formula, space group, case, method, remark, result
Al4ScTi2, "I4/mmm, tetragonal", -, vdW-DF2, -, density of states within about 0.4 eV of the Fermi level 0.937 states/eV per atom
AsGa4N3, "Cm, monoclinic", "(010)-oriented surface, 5.0 Å film", GGA-PBEsol, -, surface energy 0.89 J/m2
YPd5Sn, P4/mmm, -, mBEEF, -, density of states within about 0.4 eV of the Fermi level 0.212 states/eV per atom
Mo2PdPt7W2, "Pmm2, orthorhombic", -, r²SCAN, -, density 18.56 g/cm³; mean distance to the nearest neighbour 2.731 Å; lattice constant a 2.765 Å; lattice constant b 3.962 Å; lattice constant c 16.59 Å; mean distance from Pt to its 12 nearest neighbours 2.781 Å
WAu5Pd2, Fmmm, -, r²SCAN, -, volume 16.6 Å³/atom
CoAu2CuSn4, P3m1, -, r²SCAN, -, lattice constant a 4.140 Å; lattice constant c 10.79 Å; density 10.27 g/cm³; mean distance to the nearest neighbour 2.629 Å; shortest distance between two atoms 2.457 Å
wolframite-type indium orthovanadate, "P2/c, monoclinic", "point defect Ta(V), 1 in 4", HSE, -, lattice constant a 4.758 Å; lattice constant b 5.686 Å; lattice constant c 4.986 Å; mean distance from the doped site to its 6 nearest neighbours 1.983 Å; change in volume per atom 3.030 %
AlB2GaInSb5, "Cm, monoclinic", -, LDA, -, density of states within about 0.4 eV of the Fermi level 0.063 states/eV per atom
A15 Ta3Au, Pm-3n, "Zn substituting for Au, 1 in 8", r²SCAN, -, lattice constant a 5.202 Å; mean distance from the doped site to its 12 nearest neighbours 2.837 Å; change in volume per atom -0.432 %
Cr5Al, Cmmm, -, SevenNet-l3i5 (machine-learned potential), without LO-TO splitting, highest zone-center phonon frequency 369 cm-1
Cs2H6LiMn, "P-3, trigonal", "point defect Mn(i) (q = 0), 30-atom cell", HSE, -, calculated widest gap near the Fermi level 2.106 eV; calculated gap between filled and empty levels 2.106 eV; net spin moment of the cell 9 μB; largest spin moment on one atom 4.173 μB
In2Pt3, "P6_3/mmc, hexagonal", "point defect Ge(In) (site 1 of 3), 1 in 16", HSE, -, substitution energy 0.47 eV
Sr6RhPt, P-31c, -, r²SCAN, -, density of states within about 0.4 eV of the Fermi level 0.600 states/eV per atom
Ag6Mg8Sn, "R-3, rhombohedral", "(10-11)-oriented surface, 12.8 Å film", GGA-PBEsol, -, surface energy 0.99 J/m2
CaCs2F6Mn, "Fm-3m, cubic", "point defect V(F) (q = 0), 30-atom cell", LDA, "doubtful: the moment doesn't fit the electron count, so bands are partly filled on this k-mesh", net spin moment of the cell 14.62 μB; largest spin moment on one atom 4.858 μB
V2WMo2, R-3m, "(0001) surface, 13.3 Å film", r2SCAN+SOC, -, calculated band gap 0.00 eV